Calculated properties

N solute at the (11-22)[1-100] symmetrical tilt grain boundary in hcp Ru, one solute atom per 0.95 nm² by r²SCAN (remark: this method missed its lab check) -> min E_seg vs. interstitial solute in bulk Ru (E_seg < 0: segregation favored) -0.66 eV